{"formula": "Ca₃Sn₂N₂", "sg": "I4/mmm", "xc": "DFT (r2SCAN)", "mean interband ε2 from 800 to 2500 nm": 14}
{"formula": "ordered Hf₀.₅Ti₀.₅As", "sg": "P3̄m1", "xc": "DFT (r2SCAN)", "mean Bader basin volume (Hf) [Å³]": 14.2, "mean Bader basin volume (Ti) [Å³]": 10.7, "mean Bader basin volume (As) [Å³]": 25.5}
{"formula": "Sc3Cu2Ag3", "sg": "P-62m", "xc": "DFT (r2SCAN)", "unscreened plasma energy of free electrons [eV]": 3.18, "least unscreened plasma energy over polarisations [eV]": 2.80, "lowest plasmon [eV]": 10.88, "plasmonic quality −ε1/ε2 at 633 nm": 0.30, "sunlight absorbed by an opaque piece [%]": 38, "daylight through a 10 nm film [%]": 32}
{"formula": "Co4In", "sg": "I4/m", "xc": "DFT (r2SCAN)", "colour CIELAB (L*)": 82, "colour CIELAB (a*)": -1, "colour CIELAB (b*)": 6, "colour CIELAB (C*)": 6}
{"formula": "Hf6PtAs2", "sg": "P-62m", "xc": "DFT (r2SCAN)", "electrons per atom (filled shells, Hf 5d)": 3.1, "band centre from the Fermi level (filled shells, Hf 5d) [eV]": -2.23, "electrons per atom (filled shells, Pt 5d)": 8.7, "band centre from the Fermi level (filled shells, Pt 5d) [eV]": -4.81, "electrons per atom (filled shells, As 4s)": 1.5, "band centre from the Fermi level (filled shells, As 4s) [eV]": -12.07}
{"formula": "Pd₅AlSn", "sg": "P4/mmm", "xc": "DFT (r2SCAN)", "plasma frequency [eV]": 5.14, "rms Fermi velocity [×10⁵ m/s]": 8.01, "resistivity times mean free path [×10⁻¹⁶ Ω m²]": 15.8, "lowest plasma frequency [eV]": 4.88, "highest plasma frequency [eV]": 5.62, "resistivity times mean free path along best axis [×10⁻¹⁶ Ω m²]": 13.5}
{"formula": "LaAuTeS", "sg": "R3̄m", "xc": "r2SCAN+rVV10", "bulk modulus [GPa]": 47}
{"formula": "Cs₃MnH₅", "sg": "I4/mcm", "xc": "DFT (r2SCAN)", "shear modulus [GPa]": 8.4, "Young's modulus [GPa]": 20.6, "Poisson ratio": 0.23, "density [g/cm³]": 3.49, "hydrostatic bulk modulus [GPa]": 12.4, "universal anisotropy index": 0.17}
{"formula": "Nb₅Ge", "sg": "Cmmm", "xc": "DFT (r2SCAN)", "resistivity times mean free path along worst axis [×10⁻¹⁶ Ω m²]": 18.0}
{"formula": "C₁₂H₁₂ClN₃O₅", "sg": "P1̄", "xc": "r2SCAN+rVV10", "electron effective mass [electron masses]": 3.10}
{"formula": "ScHfPtZn", "sg": "F4̄3m", "xc": "DFT (r2SCAN)", "calculated band gap [eV]": 0.00}
{"formula": "RaPb3O4", "sg": "P-62c", "xc": "DFT (r2SCAN)", "energy above hull [meV/atom]": 0.0, "cohesive energy [eV/atom]": 4.31, "density [g/cm³]": 8.65, "formation energy with spin-orbit coupling [eV/atom]": -1.578}
{"formula": "Mg₅In₄Sn₂", "sg": "Pbam", "case": "119Sn nuclear gamma resonance (NGR) spectrum", "xc": "DFT (r2SCAN)", "isomer shift against CaSnO3 or SnO2 (Sn) [mm/s]": 2.29, "quadrupole splitting (Sn) [mm/s]": 0.91, "field gradient Vzz (Sn) [×10²¹ V/m²]": -10.9, "field gradient's asymmetry (Sn)": 0.23}
{"formula": "Rb₂Cu(SO₄)₂·6H₂O", "sg": "P2₁/c", "xc": "r2SCAN shifted to the HSE06 gap", "refractive index at long wavelengths": 1.47, "electronic permittivity": 2.16, "refractive index at 589 nm": 1.48, "birefringence at long wavelengths": 0.008, "birefringence at 589 nm": 0.008, "Abbe number": 99, "lab value": "refractive index 1.488 (single crystal, at 656 nm, middle principal value), size of the birefringence 0.015 (monoclinic Tutton's salt, single crystal, at 589 nm)"}
{"formula": "ScPdAuSn", "sg": "F4̄3m", "xc": "DFT (r2SCAN)", "interband ε2 (3 eV)": 8.8, "interband ε2 (5 eV)": 12}
{"formula": "La2OS2", "sg": "Pnma", "xc": "DFT (r2SCAN)", "shear modulus [GPa]": 29.1, "Young's modulus [GPa]": 75.8, "Poisson ratio": 0.30, "density [g/cm³]": 5.09, "hydrostatic bulk modulus [GPa]": 60.3, "universal anisotropy index": 0.49}